Calculated properties

LDA predicts that BaCaHfTiO6 (space group I-4) has an energy of mixing from BaCaTi2O6 and BaCaHf2O6 in the I-42m structure of 5.940 meV/atom.